Computed values

Compound; Symmetry; Case; Theory; Remark; Magnetization M [μB per atom]
AgNiO2; C2/m, No. 12; (100)-oriented surface, 5.2 Å film; r2SCAN; -; 0.2
KEuPdO3; C2/m, No. 12; (100)-oriented surface, 6.3 Å film; HSE06; -; 1.0
MnRh5In4; P4/mmm; (110) surface, 4.5 Å film; optB88-vdW; -; 0.4
Ca2Cu3; -; (10-10) thin film, about 11 Å thick, with Eu for the outermost Ca; HSE06; -; 1.0
Zr5RuFe4; P4/mmm, No. 123; (110)-oriented surface, 8.9 Å film; r2SCAN; -; 0.5
Fe10Si; C2/m, No. 12; (100)-oriented surface, 9.9 Å film; PBEsol; -; 2.1
ZrFe4Si2; P42/mnm, No. 136; (001)-oriented surface, 5.5 Å film; HSE06; -; 1.6
MnSi2; I4/mmm, No. 139; -; HSE06; -; 0.3
NiAu2; C2/m; (001) surface, 6.7 Å film; r2SCAN; -; 0.2
MnPd4CuNi3; Fmm2, No. 42; -; PBEsol; -; 0.7
NbFeS5; P21/m; -; rVV10; doubtful: the cell's symmetry or starting geometry may have kept it from a lower structure; 0.1
Mn4FePtNi4; P4/m, No. 83; -; PBEsol+SOC; -; 2.0
Fe6GeGa; P-6m2; -; HSEsol; -; 2.0
Ru2Co2NiAl5; Amm2; (010) surface, 6.1 Å film; PBEsol; -; 0.0
Cr5Al; P4/mmm, No. 123; (110)-oriented surface, 4.1 Å film; r2SCAN; doubtful; 0.8
LiTl2TiCl6; R-3, No. 148; (10-10)-oriented surface, 8.0 Å film; r2SCAN+rVV10; -; 0.1
tetragonal rutile VO2; -; (101)-oriented surface, 4.8 Å film; HSE06; -; 0.3
Ti4VPd3; P4/mmm, No. 123; (110)-oriented surface, 10.2 Å film; r2SCAN; doubtful; 0.4
CoPt2Ni3; P3m1, No. 156; (11-20)-oriented surface, 3.9 Å film; HSE06; -; 1.0
TaCo2Ga; Fm-3m, No. 225; (110)-oriented surface, 6.2 Å film; r2SCAN; -; 0.2
Fe2Co3Sb4; Cm, No. 8; -; SOGGA; -; 0.5
cubic CrN; -; (001)-oriented surface, 4.1 Å film; LDA; "not the ground state; doubtful"; 0.0
NaMnCl3; R-3; (10-11) surface, 10.8 Å film; PBEsol; -; 1.0
FeCo2; P-3m1, No. 164; (11-20)-oriented surface, 7.9 Å film; HSE06; -; 2.3